DFT results

Compound, Case, Functional, Remark, Result
the aqueous cleavage of the Si-N bond of Si(NH2)3-NHSiF3 (a cluster model of silicon nitride) by HF2⁻, "3 further explicit waters, etchant at 1 mol/L, associative path", LC-ωPBE-D3(BJ)/SMD//B3LYP-D4, this method missed its lab check, "ΔG(separated reactants → reactant complex) at 25 °C 24.5 kJ/mol; relative Gibbs energy of TS1 (Si-F formation, 25 °C, separated reactants taken as zero) 46.5 kJ/mol; relative Gibbs energy of intermediate 1 (adduct, 25 °C, separated reactants = 0) -27.1 kJ/mol; Gibbs free energy of TS2 (2 H transfers) relative to the separated reactants at 25 °C 43.5 kJ/mol; relative free energy at 25 °C of the adduct formed as the second intermediate, with the sum of the isolated reactants set to zero 48.4 kJ/mol; Gibbs free energy of the product complex relative to the separated reactants at 25 °C -1.4 kJ/mol"
vapor-phase elimination of atomic Cl from MnCl(CO)4 to give Mn(CO)4, -, PBE0-D3(BJ)//ωB97X-D3(BJ), not checked against measurements; a ground state's spin is unsure, bond dissociation energy D_0 3.70 eV